IrNi5Zn6 (Cmmm), (010) surface, 6.1 Å film by HSE12s => work function 4.48 eV
hexagonal LuCuSi (No. 194), (112̄0) face, 8.1 Å thick by HSE06 => work function 3.80 eV
tetragonal V₄Rh₄Co (No. 139), (001) face, 3.6 Å thick by r2SCAN+rVV10 => work function 4.57 eV
orthorhombic ordered In₀.₈Ga₀.₂Te (No. 71), (010) face, 9.2 Å thick by HSE12s => work function 4.60 eV
cubic HfZrMoZn (No. 216), (110) face, 7.0 Å thick by r2SCAN+SOC => work function 4.32 eV
hexagonal dihafnium sulfide (No. 194), (112̄0) face, 10.0 Å thick by PBEsol => work function 3.47 eV
monoclinic La₅Ir₂Zn₅ (No. 12), (100) face, 17.2 Å thick by HSE12s => work function 2.61 eV
MnP-type WP (Pnma), (110) surface, 8.4 Å film by BEEF-vdW => work function 4.88 eV
Rh2CoSe6 (C2/m), (110) surface, 14.3 Å film by HSE06 => work function 5.43 eV
Ta3Nb4Rh, (110) film, about 9 Å thick by HISS => work function 4.70 eV
NbPd₂, (010)-oriented film, thickness ≈ 10 Å, Pt substituted for the outermost Pd by mBEEF => work function 4.76 eV
cubic MgRuNiGa (No. 216), (110) face, 6.3 Å thick by HSE06 => work function 4.37 eV
FePt2 (I41/amd), (001) surface, 17.2 Å film by HISS => work function 5.05 eV
tetragonal HfZr₂Ga₂ (No. 127), (100) face, 3.6 Å thick by v2-sregTM => work function 3.88 eV
orthorhombic Y₃Pd (No. 62), (100) face, 10.4 Å thick by PBEsol => work function 2.76 eV
VPd₃, (111)-oriented film, ~11 Å thick by HSE06 (remark: doubtful) => work function 4.58 eV
Al2Cu, (010) film, about 8 Å thick ({110} on the underlying cubic axes), with Ni for the outermost Cu by HSE06 => work function 4.00 eV
tetragonal SrLa₂Sn₂ (No. 127), (100) face, 4.5 Å thick by r2SCAN => work function 2.53 eV
tetragonal Nb₄GaGe (No. 124), (101) face, 8.0 Å thick by HSE06 => work function 3.85 eV
tetragonal V₄W₃Mn (No. 123), (110) face, 6.4 Å thick by r2SCAN+rVV10 => work function 4.97 eV
hexagonal Hf₄AuC₂P (No. 187), (112̄0) face, 6.6 Å thick by HSE06 => work function 3.52 eV
tetragonal HfTi₂Si₂ (No. 127), (101) face, 9.0 Å thick by HSE06 => work function 3.65 eV
tetragonal Ni₂AgAl₃ (No. 123), (110) face, 6.1 Å thick by LDA => work function 4.67 eV
tetragonal LaRu₂SiAs (No. 107), (100) face, 6.3 Å thick by PBEsol => work function 4.05 eV